crystal	symmetry	method	result
Rb2MoS4	Pnma	r²SCAN+rVV10	avg. Bader charge (Rb) 0.84 e; avg. Bader charge (Mo) 1.62 e; avg. Bader charge (S) -0.82 e
LaPtTe	No. 12	r²SCAN+rVV10	avg. Bader charge (La) 1.68 e; avg. Bader charge (Pt) -0.99 e; avg. Bader charge (Te) -0.69 e
NaBaP3O9	No. 19	r2SCAN	avg. Bader charge (Na) 0.91 e; avg. Bader charge (Ba) 1.72 e; avg. Bader charge (P) 3.85 e; avg. Bader charge (O) -1.58 e
Mg3FeO4	No. 2	r²SCAN+U	avg. Bader charge (Mg) 1.75 e; avg. Bader charge (Fe) 1.40 e; avg. Bader charge (O) -1.66 e
Ba2MgIr	R3m	r²SCAN+rVV10	avg. Bader charge (Ba) 0.81 e; avg. Bader charge (Mg) 1.19 e; avg. Bader charge (Ir) -2.81 e
Hf3Cu4Si6	No. 139	r2SCAN	avg. Bader charge (Hf) 1.55 e; avg. Bader charge (Cu) -0.28 e; avg. Bader charge (Si) -0.59 e
PSF3 (thiophosphoryl fluoride)	No. 14	r²SCAN+rVV10	avg. Bader charge (P) 3.42 e; avg. Bader charge (S) -0.96 e; avg. Bader charge (F) -0.82 e
BaAg3Ga2	Cmcm	r2SCAN	avg. Bader charge (Ba) 1.27 e; avg. Bader charge (Ag) -0.46 e; avg. Bader charge (Ga) 0.06 e
CaFe2Cl6	No. 12	r²SCAN+U+rVV10	avg. Bader charge (Ca) 1.58 e; avg. Bader charge (Fe) 1.36 e; avg. Bader charge (Cl) -0.72 e
Y6Pd5Zn	No. 65	r2SCAN	avg. Bader charge (Y) 1.63 e; avg. Bader charge (Pd) -1.72 e; avg. Bader charge (Zn) -1.14 e
RbCuHfTe2S	No. 63	r²SCAN+rVV10	avg. Bader charge (Rb) 0.79 e; avg. Bader charge (Cu) 0.32 e; avg. Bader charge (Hf) 1.97 e; avg. Bader charge (Te) -0.95 e; avg. Bader charge (S) -1.17 e
KNaCeSe3	P21/m	r²SCAN+rVV10	avg. Bader charge (K) 0.79 e; avg. Bader charge (Na) 0.86 e; avg. Bader charge (Ce) 1.85 e; avg. Bader charge (Se) -1.17 e
LiGeBr3	No. 161	r²SCAN+rVV10	avg. Bader charge (Li) 0.91 e; avg. Bader charge (Ge) 1.00 e; avg. Bader charge (Br) -0.64 e
Nb12IrGa3	Pmmm	r2SCAN	avg. Bader charge (Nb) 0.41 e; avg. Bader charge (Ir) -2.15 e; avg. Bader charge (Ga) -0.92 e
Ag3Zn6Al	P21/m	r2SCAN	avg. Bader charge (Ag) -0.38 e; avg. Bader charge (Zn) 0.07 e; avg. Bader charge (Al) 0.72 e
NiAs2O6	No. 162	r²SCAN+U	avg. Bader charge (Ni) 1.45 e; avg. Bader charge (As) 2.90 e; avg. Bader charge (O) -1.21 e